Computed values

When Pr<sub>2</sub>Fe<sub>17</sub>C<sub>3</sub> (R-3m) is calculated with r2SCAN, the field gradient Vzz (C) is 0.95 ×10²¹ V/m² and the field gradient's asymmetry (C) is 0.04.
We ran r²SCAN+rVV10 on RbNpTeSe (R3m) and found that its field gradient Vzz (Se) is 0.53 ×10²¹ V/m² and its field gradient's asymmetry (Se) is 0.02.
We ran r²SCAN+rVV10 on Rb<sub>2</sub>BaSrCl<sub>6</sub> (P2<sub>1</sub>/c) and found that its field gradient Vzz (Rb) is -2.31 ×10²¹ V/m², its field gradient's asymmetry (Rb) is 0.84, its quadrupole coupling size (Rb) is 7.47 MHz, its highest NQR line (Rb) is 4.15 MHz, its field gradient Vzz (Ba) is -1.76 ×10²¹ V/m² and its field gradient's asymmetry (Ba) is 0.26.
When anti-bixbyite Mg<sub>3</sub>N<sub>2</sub> is calculated with r2SCAN, the field gradient Vzz (Mg) is -1.90 ×10²¹ V/m², the field gradient's asymmetry (Mg) is 0.43, the quadrupole coupling size (Mg) is 9.16 MHz and the highest NQR line (Mg) is 2.66 MHz.